{"formula": "Rh2In2Sn", "sg": "P4/mbm", "xc": "PBEsol", "C33 [GPa]": 138.9, "C44 [GPa]": 69.04, "ν (Hill average)": 0.369, "longitudinal wave speed c_L in a polycrystal [km/s]": 4.284, "polycrystalline shear wave velocity [km/s]": 1.951, "θ_D from elastic constants [K]": 248.5}
{"formula": "Au3Zn13", "sg": "Amm2", "xc": "MS0", "remark": "doubtful", "DOS within ~0.4 eV of E_F [states/eV per atom]": 0.264}
{"formula": "Rh2In3", "sg": "P-3m1, no. 164", "xc": "PBEsol", "C33 [GPa]": 248.7, "C44 [GPa]": 39.10, "ν (Hill average)": 0.337, "longitudinal wave speed c_L in a polycrystal [km/s]": 4.502, "polycrystalline shear wave velocity [km/s]": 2.231, "θ_D from elastic constants [K]": 280.1}
{"formula": "Lu2Rh5B4", "sg": "Fmmm", "xc": "HISS+SOC", "theoretical band-gap energy [eV]": 0.00}
{"formula": "Hf3InP", "sg": "Cmcm", "xc": "PBEsol", "formation enthalpy [eV per atom]": -0.63}
{"formula": "filled skutterudite ThFe4P12", "case": "neutral Fe_P, vs. pure elements, 34 atoms/cell", "xc": "PBEsol", "formation energy E_f [eV]": 3.09}
{"formula": "BaTiS4", "sg": "C2/c, no. 15", "case": "(001)-oriented surface, d_slab = 8.3 Å", "xc": "HSE06", "theoretical band-gap energy [eV]": 2.35}
{"formula": "LaIrPdAs2", "sg": "P4/nmm", "case": "Pb substituting for As (5-fold site), 1 in 16", "xc": "PBEsol", "remark": "doubtful: the differences between the cells may be largely numerical noise or rounding", "DOS within ~0.4 eV of E_F [states/eV per atom]": 0.449}
{"formula": "Ba3Ir4In4", "sg": "I-42m, no. 121", "case": "neutral V_Ir, vs. pure elements, 33 atoms/cell", "xc": "HSE06", "remark": "doubtful: it includes the strain energy of another functional's geometry", "formation energy E_f [eV]": 0.90}
{"formula": "antiperovskite MgCo3C", "case": "Li_Mg, 1 out of 8", "xc": "r²SCAN+rVV10", "DOS within ~0.4 eV of E_F [states/eV per atom]": 0.568, "near-E_F spin polarization [%]": -7.55, "largest on-site spin moment [Bohr magnetons]": 0.963}
{"formula": "Ti4NbGa3", "sg": "I4/mcm, no. 140", "case": "(101)-oriented surface, d_slab = 11.2 Å", "xc": "r²SCAN+D3(BJ)-ATM", "magnetic moment [Bohr magnetons per atom]": 0.43}
{"formula": "Ti2NiAu", "sg": "P4mm", "xc": "HSE06", "DOS within ~0.2 eV of E_F [states/eV per atom]": 0.484, "mean magnitude of the group velocity on the Fermi surface [10⁵ m/s]": 4.164}